Simulation summary

r²SCAN+D3(BJ)+SOC predicts that In2W3O12 (No. 60) (under biaxial strain of +3% in the (001) plane, other dimensions fixed) has a calculated direct gap Eg,dir of 4.945 eV.
LDA predicts that Fe5Pt3 (No. 123) has a calculated bandgap of 0.00 eV.
SevenNet-0 (machine-learned potential) gives TiAl2 (No. 65) an enthalpy of formation of -0.47 eV/atom.
HSE06 predicts that Cd3HgTe4 (No. 42) (under uniaxial strain of +0.75% in the [110] direction) has a longest Cd bond length in the first coordination shell of 2.846 Å.
r²SCAN predicts that HfMo3N4 (No. 12) (under uniaxial strain of -1% in the [001] direction) has an atomic volume of 10.4 Å^3/atom.
PBEsol+DMFT predicts that TiGe2 (No. 180) has a largest persistent d-electron local moment in the paramagnet of 0.105 μB, an instantaneous d-shell moment (maximum over sites) of 1.639 μB and a quasiparticle mass enhancement of 1.120.
PET-MAD-S 1.6 (machine-learned potential) gives CaYAg2Ga4 (No. 38) a lowest optical phonon frequency at Γ (imaginary shown as negative) of 81.57 1/cm.
HSE06 gives zinc-blende MnTe (under biaxial strain of +0.75% in the (111) plane) a total magnetic moment per atom of 2.50 μ_B/atom.
PBEsol gives MgZn2O3 (No. 164) (under biaxial strain of +1.6% in the (0001) plane, other dimensions fixed) a strain energy of 5.949 meV per atom and an avg. in-plane stress (+ = tension) of 6.289 GPa.
PBEsol predicts that delta-TaN (at 7.5 GPa) has a DOS near EF (about ±0.2 eV) of 0.397 states/eV per atom and an average vF of 10.16 10⁵ m/s.
SOGGA11 gives PbH3BrClF (Pnma) (at 1 GPa) a harmonic mean of the directional hole effective masses of 2.943 m_0.
r²SCAN gives RbKGe2H6 (No. 6) a bulk modulus K of 12 GPa.